Q: What does DFT-PBEsol give for Hf$_3$TiRh$_4$Si$_4$ in No. 6?
A: The density of electronic states g(E) within roughly 0.4 eV on either side of the Fermi level is 0.642 states/eV per atom, the Hill shear modulus is 104.6 GPa, the VRH Young's modulus is 267.9 GPa, the max. Γ phonon freq. (computed cell) is 401.5 cm-1, the ΔE$_{mix}$ vs. Pnma TiRhSi and Pnma HfRhSi is 3.66 meV/atom and the ν (Hill average) is 0.281.

Task: estimate the TM result for Ta$_3$C$_2$ (10$\bar{1}$1) in No. 167 (film 9.0 angstroms in thickness) (remark: doubtful: it includes the strain energy of another functional's geometry).
Answer: specific surface energy 3.8 J/m2

Task: estimate the HSE03 result for silicon incorporated on the germanium sublattice (next to 4 Ge and 4 Sn) in Sn$_3$Ge$_2$ in No. 8 (Si doping level: 25%).
Answer: density of electronic states g(E) within roughly 0.4 eV on either side of the Fermi level 0.397 states/eV per atom

Task: estimate the DFT-HSE06 result for the (100) surface of La2Rh2In3 in C2/m (14.1 Å film).
Answer: computed E$_{gap}$ 0.0 eV

Task: estimate the DFT-r2SCAN result for AlIn$_5$Sb$_6$ in No. 157.
Answer: speed of sound (longitudinal, polycrystalline) 3.794 km/s, polycrystalline shear wave velocity 2.105 km/s and Debye temperature derived from elastic moduli 215.1 K

Task: estimate the DFT-r2SCAN result for In$_2$GaP$_3$ in No. 8.
Answer: a 15.06 Å, length of lattice vector b 4.056 Å, lattice parameter c 9.738 Å and angle between the a and c axes of the conventional cell 105.7 °

Q: What does r²SCAN+SOC give for neutral aluminum on the copper site (site 2 of 2) in Ti$_2$RhPtCu$_2$Al$_2$ in No. 115 (32-site supercell, all Δμ = 0 relative to the elemental phases) (remark: doubtful: it includes the strain energy of another functional's geometry)?
A: The energy of formation is -0.2 eV.

Task: estimate the DFT-PBEsol result for the neutral silicon vacancy in Nb$_5$SiAs$_2$ in No. 15 (32-atom simulation cell) (remark: doubtful: it relaxed to a cell whose proportions differ from the given one's by over 8%).
Answer: density of electronic states g(E) within roughly 0.4 eV on either side of the Fermi level 0.561 states/eV per atom

Q: What does DFT-PBEsol give for RbBaHgBi (110) in No. 216 (film 8.9 angstroms in thickness)?
A: The electron affinity χ is 2.5 eV.

Q: What does DFT-HSE06 give for TiVW (100) in No. 129 (film 6.2 angstroms in thickness)?
A: The computed E$_{gap}$ is 0.0 eV.

Q: What does HSE06+D3 give for a nanosheet of HfZrTi$_2$S$_8$ in No. 12 (1-layer-thick film)?
A: The computed smallest direct gap is 1.283 eV.

Task: estimate the r²SCAN+SOC result for iridium incorporated on the germanium sublattice in stannite-type CZGeSe (1 in every 4 substituted).
Answer: substitution energy E$_{sub}$ 1.7 eV